When Ru substituting for Pt in Pt2Al3 in P-3m1, trigonal (1 in 18) is calculated with rSCAN (remark: doubtful: it includes the strain energy of another functional's geometry), the energy of substitution is 1.34 eV.
We ran BEEF-vdW on a ScPtNiGa(11-20) slab in P-6m2, hexagonal (6.2 Å film) and found that its density of electronic states g(E) within roughly 0.2 eV on either side of the Fermi level is 0.735 states/eV per atom.
We ran LDA on a neutral Sb interstitial in YScSb2 in P-3m1 (36-atom cell) and found that its density of electronic states g(E) within roughly 0.4 eV on either side of the Fermi level is 0.295 states/eV per atom.
When Cu2MnGeTe4 in Fmm2, orthorhombic is calculated with HSE06, the net magnetization is 0.62 μ_B/atom.
We ran r²SCAN on a SrHgO2(10-10) slab in R-3m, rhombohedral (11.0 Å film) and found that its mean NN distance is 2.085 angstrom, its slab thickness between the outermost nuclei is 10.29 angstrom and its shortest interatomic contact is 1.935 angstrom.
We ran HSE06 on Sn substituting for In (site 1 of 7) in In7P4As3 in R3m, rhombohedral (1 in 21) and found that its calculated largest energy gap near the Fermi level is 0.574 eV and its calculated HOMO-LUMO energy gap ΔE_HL is 0.000 eV.
We ran mBEEF on an Y2SiSe(11-20) slab in R-3m, rhombohedral (8.1 Å film) (remark: doubtful: it includes the strain energy of another functional's geometry) and found that its surface formation energy is 1.21 J/m².
When SrMgC4 in C2/m, monoclinic is calculated with BEEF-vdW (remark: doubtful: it includes the strain energy of another functional's geometry), the mixing energy relative to MgC2 and SrC2 in the C2/m structure is 0.272 meV atom⁻¹.
When Mn2Ge in P63/mmc, hexagonal is calculated with LDA, the density of electronic states g(E) within roughly 0.2 eV on either side of the Fermi level is 1.095 states/eV per atom, the spin polarisation of the electronic states near the Fermi level is -16.39 % and the highest spin magnetic moment among all atomic sites is 1.811 μB.
When P substituting for S in Pb2CdS2Se in I4/mmm, tetragonal (5.56% P) is calculated with HSE06, the calculated largest energy gap near the Fermi level is 0.308 eV and the calculated HOMO-LUMO energy gap ΔE_HL is 0.000 eV.
We ran HSE06+D3(BJ) on a freestanding sheet of HfZrVS6 in R3, rhombohedral (2 layers) (remark: doubtful) and found that its calculated bandgap is 0.82 eV.
When In5GaAl3As9 in P1 (middle pair) is calculated with r²SCAN0 (remark: doubtful: it includes the strain energy of another functional's geometry), the energy change ΔE on forming the pair from isolated defects is 0.089 eV.
When Ba4C4BrCl in C2, monoclinic is calculated with HSE06, the calculated bandgap is 0.00 eV.
When MgZn5SSe5 in Pm, monoclinic is calculated with LDA (remark: doubtful: it includes the strain energy of another functional's geometry), the formation energy from the elements is -0.71 eV per atom.
When Cl substituting for O in cubic KTaO3 (1 in 24) is calculated with r²SCAN, the mean dopant–neighbour distance over the 2 closest atoms is 2.398 angstrom and the volumetric strain based on volume per atom is 5.745 %.
We ran r²SCAN on a neutral Mg vacancy (site 1 of 4) in Mg7CuO8 in P4/mmm (32-atom cell) and found that its mean outward displacement of first-shell atoms from the defect site is 0.174 angstrom and its maximum displacement of a host atom from its unrelaxed position is 0.312 angstrom.
When a SrMgZn2Ge2(11-20) slab in P-3m1, trigonal (10.7 Å film) is calculated with HSE06, the calculated bandgap is 0.00 eV.
We ran HSE06 on a neutral vacant O site in antifluorite Rb2O (24-atom cell) and found that its calculated largest energy gap near the Fermi level is 1.592 eV and its calculated HOMO-LUMO energy gap ΔE_HL is 0.922 eV.
We ran PET-OMAD-S (machine-learned potential) on Ba6Se4S in C2/m, monoclinic and found that its formation energy from the elements is -1.82 eV per atom.
When a TiNiAl2(110) slab in P4/mmm, tetragonal (4.0 Å film) is calculated with PBEsol+SOC, the electron work function is 4.36 eV.
When Na substituting for Ba (12-fold site) in Ba2Nb2O7 in P21, monoclinic (1 in 8) is calculated with RS-DDH, the calculated HOMO-LUMO energy gap ΔE_HL is 0.000 eV, the total magnetic moment per cell is 1 μB and the highest spin magnetic moment among all atomic sites is 0.103 μB.
When a neutral Zr interstitial in ZrTaSn2Se8 in P2/m (36-atom cell, from the pure elements) is calculated with optB88-vdW (remark: doubtful: it includes the strain energy of another functional's geometry), the ΔE_f is -2.69 eV.
We ran BEEF-vdW on P substituting for O in Ba2ScSbO6 in Fm-3m (1 in 24) and found that its total magnetic moment per cell is 1 μB and its highest spin magnetic moment among all atomic sites is 0.322 μB.
We ran HSE06 on a CaBe2Ge2-type SrPd2Sb2(100) slab (6.9 Å film) and found that its electron work function is 4.05 eV.
When ScSiTe3 in P-31m, trigonal is calculated with HSE06+D3, the calculated direct gap E_g,dir is 1.677 eV.
When a ScTi2PtN(100) slab in I4/mcm, tetragonal (11.4 Å film) is calculated with r²SCAN+SOC, the electron work function is 3.07 eV.
When Ag substituting for Mg in Mg4Bi3 in I-43d (12.5% Ag) is calculated with r²SCAN, the density of electronic states g(E) within roughly 0.4 eV on either side of the Fermi level is 0.486 states/eV per atom.
We ran r²SCAN on Sn substituting for Si in CrMnIrSi in F-43m, cubic (1 in 8) and found that its energy of substitution is 0.74 eV.
When an Y3Sb2Te(10-10) slab in P-3m1, trigonal (11.2 Å film) is calculated with BLYP, the density of electronic states g(E) within roughly 0.2 eV on either side of the Fermi level is 0.658 states/eV per atom.
We ran r²SCAN on a neutral Zr vacancy in ZrTi2NiSi4 in Pm (32-atom cell) and found that its density of electronic states g(E) within roughly 0.4 eV on either side of the Fermi level is 0.532 states/eV per atom.
We ran AM05 on Ti substituting for Si in beta-MoSi2 in P6222, hexagonal (1 in 18) and found that its calculated HOMO-LUMO energy gap ΔE_HL is 0.000 eV.
We ran WC on La4AgAuSi4 in Cm, monoclinic and found that its density of electronic states g(E) within roughly 0.4 eV on either side of the Fermi level is 0.687 states/eV per atom and its mixing energy relative to La2AgSi2 and La2AuSi2 in the C2/m structure is 1.065 meV atom⁻¹.